DFT results

otherwise hydrogen-covered silicon (110) face, band of the antisymmetric Si-Cl stretch of Cl bonded to Si (one mode per cell) at the reacting site after the step SiHCl3(g) → SiHCl2* + Cl* (at two bonded surface atoms (bare Si and bare Si)), 1.3 nm² supercell
functional: rev-vdW-DF2
remark: the product may have lower forms
mean length of the stretching bonds: 2.071 Å